DFT results

compound	case	theory	remark	result
amorphous Y2Si2O7	reaction Y-O + NH3 → Y-NH2 + H-O of one molecule with one Y-O bond, at one 2.3 Å bond picked as typical, with the attacked Y bonded to 7 O, and the leaving O to 1 Si and 3 Y at angles of 98°, 105° and 129° to the bond	r2SCAN on r2SCAN+rVV10 geometries	the same calculation in r2SCAN+rVV10 missed its lab check on reaction energies; a learned potential made the glass; other bonds change too; the search is unsure in glasses with a metal; the attacked bond doesn't fully break	reaction energy (from the free gas and the empty glass, negative if favourable) 2.21 eV
hydroxylated wurtzite ZnO(0001), with 5.6 bridging OH per nm²	reaction O-SnI3* + H2O → O-SnI2(OH)* + HI (co-reactant's ligand exchange; following O-H* + SnI4 → O-SnI3* + HI; the grafted Sn is bonded to two O of the surface; one surface proton has also moved), 1.08 nm² cell	ωB97M-V//r2SCAN+rVV10	not checked against measurements; other bonds change too; the polar slab has an unscreened field	reaction energy (from the separated reactants to the separated products) 1.26 eV; reaction energy (from the separated reactants to the adsorbed products, before desorption) 0.85 eV; desorption energy of the gaseous product 0.41 eV
the reaction CH3* → CH2* + H* on Si/Ti-terminated Ti5Si3(0001)	-	optB88-vdW//rev-vdW-DF2	not checked against measurements; the program warned about an electronic state	reaction energy (each species adsorbed separately) -0.59 eV
reaction Hf(CH3O)(MeCp)(CH3)* → Hf(CH3O)(CH3)* + (MeCp)* on Hf/N-terminated HfN(100)	-	RPBE//rev-vdW-DF2	this method puts whole depositions too far uphill	reaction energy (each species adsorbed separately) 0.80 eV
surface reaction SiH3CH3(ads) → SiH2CH3(ads) + H(ads) on Ni/Si-terminated NiSi(111) with 2.6 Si adatoms per nm²	slab area 1.16 × 10⁻¹⁴ cm² per cell	optB88-vdW//rev-vdW-DF2	not checked against measurements	reaction energy (each species adsorbed separately) -0.72 eV
the reaction SiH3Cl* → SiH2Cl* + H* on Si-terminated PtSi(011) (axes b < a < c) precovered with 17.7 Pt per nm²	1.58 nm² cell	optB88-vdW//rev-vdW-DF2	not checked against measurements; an adsorbed state may be short-lived; it may split as it lands	reaction energy (each species adsorbed separately) -1.17 eV
SiH2I2* → SiHI2* + H* on CsCl-type RuSi(110), Ru/Si termination, 2.1 C(CH2)3 per nm² precoverage	0.97 nm² cell, tmm: trimethylenemethane	optB88-vdW//rev-vdW-DF2	not checked against measurements; the surface itself rearranges; the layer rearranges into a higher form than its reference, and a lower one may exist; it may split as it lands	reaction energy (each species adsorbed separately) -1.01 eV
β-Si3N4(0001) with 6.0 × 10¹⁴ NH2/cm² and 6.0 × 10¹⁴ NH/cm²	etch step (*N)2(*NH)Hf(NH2) + HF(g) + H2O(g) → (*N)2(*NH)HfF + H2O(g) + NH3(g) (HF replacing NH2, with H2O as the proton's relay; Hf in place of the reacting Si atom; the site also has a dative bond to *NH), simulation box with 1.50 nm² in-plane area	HSE06-D3(BJ)//r2SCAN+rVV10 with a ωB97M-V cluster correction	not checked against measurements	reaction energy (from the separated reactants to the separated products) -1.33 eV; reaction energy (from the separated reactants to the adsorbed products, before desorption) -2.22 eV; desorption energy of both gaseous products 0.89 eV